Calculations on an In atom (bonded to 5 O at 2.05 to 2.30 Å) in low-density amorphous InGaZnO4 (5.53 g/cm³) (pristine, quenched model 2) with r2SCAN with semicore states (remark: such values missed their lab check, which had only other elements; a learned potential made the glass) yield a ¹¹⁵In NMR quadrupolar coupling parameter C_Q of -219 MHz. Calculations on a H(i) center in theta-Al2O3 (C2/m) (charge 0, spin 1/2, about Cs symmetry, nucleus: Al with 4 O at 1.76 to 1.82 Å and 1 H at 1.98 Å, 1.98 Å from the atom with the most spin, mean of 2 alike) with PBEsol on HSE06 geometries (remark: this charge is never the stable one) yield a ²⁷Al quadrupolar coupling constant of 4.32 MHz and an integrated spin magnetization in the atom's Voronoi volume of 0.029 electrons. With HSE06 on r2SCAN+rVV10 geometries, we obtain for rocksalt-structured AlN with 8.33% of its cation sites taken by Zn and 8.33% by Si (σ = 0, single SQS configuration, Al40Zn4Si4N48) (remark: not checked against measurements) a valence band offset relative to the wurtzite phase (anion-aligned) of 0.35 eV and a conduction band minimum relative to that of the wurtzite phase, anion-aligned of 0.55 eV. With transition-state theory on r2SCAN+rVV10, we obtain for the reaction Hf(NMe2)4 → C8H23HfN4* + H* (by C-H scission; Hf(NMe2)4 = tetrakis(dimethylamido)hafnium) at a full inhibitor layer of 1,2,4-triazole (bound by triazole → C2H2N3* + ½ H2; 5.4 per nm²) on bare Cu(111) (1.48 nm² cell, gas at 10 Pa) (remark: not checked against measurements; assumes that the H is carried off; the inhibitors move aside, over an unknown barrier; with estimated vibrations) a lg(r_net / s⁻¹) per site, competing pathways excluded, T = 150 °C of -2.3, a lg(r_net / s⁻¹) per site, competing pathways excluded, T = 250 °C of 0.0 and a lg(r_net / s⁻¹) per site, competing pathways excluded, T = 350 °C of -0.7. Calculations on an In atom (neighbours O at 2.11, 2.18, 2.18, 2.27 and 2.38 Å; H at 1.76 Å; nearest metal Zn at 2.98 Å; 1.76 Å from the defect) at interstitial H (charge -1; as H on metal; nearest metals In at 1.8 Å, Ga at 2.0 Å, Ga at 2.6 Å, Zn at 2.8 Å and In at 3.4 Å) in amorphous In-Ga-Zn-O (In:Ga:Zn = 5:1:3) with r2SCAN meta-GGA (remark: such values missed their lab check, which had only other elements; a learned potential made the glass; usually not the lowest form at this charge) yield a ¹¹⁵In NMR quadrupolar coupling parameter C_Q of -287 MHz and a quadrupolar asymmetry parameter η_Q of 0.34. With RPBE//rev-vdW-DF2, we obtain for the reaction CH* → C* + H* on Al-terminated γ-TiAl(110) an activation energy (E_a) relative to the adsorbed reactant state of 1.26 eV. With transition-state theory on rev-vdW-DF2//r2SCAN+rVV10, we obtain for the reaction MoOF4 → MoOF3* + F* (opening one of the surface's Si-Si bonds) on H-capped silicon (100)-(2×1) surface, one H on each atom of the dimers (A = 1.18 nm², P = 10 Pa) (remark: this method missed its lab check on sticking probabilities; a lower path may exist; a spin crossing wasn't calculated; a structure isn't fully relaxed; an electron probably moves on adsorption; the product can fall back, so it assumes a further step that takes 1 s; with estimated vibrations) a lg(r_net / s⁻¹) per site, competing pathways excluded, T = 150 °C of -10.4, a lg(r_net / s⁻¹) per site, competing pathways excluded, T = 250 °C of -9.8, a lg(r_net / s⁻¹) per site, competing pathways excluded, T = 350 °C of -10.3 and a lg(r_net / s⁻¹) per site, competing pathways excluded, T = 450 °C of -10.6. With ωB97X-D3(BJ), we obtain for the reactant complex of the gas-phase oxidative addition Ir(EtCp) + SiH2Cl2 → IrH(SiHCl2)(EtCp) (triplet electronic state) a relative entropy at 298 K and 1 bar (vs. separated reactants) of -164.6 J/(mol K), an additional inter-reactant Ir–Cl bond distance of 2.39 angstrom, a Mayer bond order of the extra iridium–chlorine bond connecting the two reactant fragments of 0.46, a Σq_Hirshfeld (atoms of reactant 1) of 0.07 e and a spin density summed over the first reactant's atoms of 1.54.